DFT results

crystal; symmetry; system; method; remark; substitution energy [eV]
SrMgAu5; I-4m2; point defect Pb_{Mg}, 1/4 substitution; optB88-vdW; doubtful: it includes the strain energy of another functional's geometry; 1.51
anti-ThCr2Si2-type La2BiO2; -; point defect Sc_{Bi}, 1/5 substitution; r2SCAN meta-GGA; -; 2.26
CsZn4P3; P4/mmm; point defect Ge_{P} (8-fold site), 1/12 substitution; r²SCAN+SOC; -; 1.16
ordered Cd0.8Zn0.2O; R3m; point defect Cu_{Zn}, 1/4 substitution; HSE06 hybrid DFT; -; 2.19
MoN; P3m1; point defect La_{Mo}, 1/18 substitution; PET-OMAD-S (machine-learned potential); -; 1.37
IrSn2; Fm-3m; point defect Bi_{Sn}, 1/16 substitution; r2SCAN meta-GGA; -; 0.64
HfNi2Si2; I4/mmm; point defect Pb_{Hf}, 1/5 substitution; DFT (PBEsol); -; 4.33
Sr2PbO4-type Cd2SnO4; -; point defect Tl_{Cd}, 1/8 substitution; DFT-LDA; doubtful: it includes the strain energy of another functional's geometry; 1.41
chalcopyrite-type ZnSnSb2; -; point defect Ta_{Sn}, 1/8 substitution; r2SCAN meta-GGA; -; 2.11
Sc3In2AlN6; P-3m1; point defect O_{N} (site 3 of 3), 1/18 substitution; rSCAN; doubtful: it includes the strain energy of another functional's geometry; -1.83
CdInSbSe; R3m; point defect Al_{Cd}, 1/7 substitution; PET-OMAD-S (machine-learned potential); -; 0.09
Pd5InGe; P4/mmm; point defect Au_{Pd} (12-fold site), 1/20 substitution; DFT-LDA; doubtful: it includes the strain energy of another functional's geometry; 0.07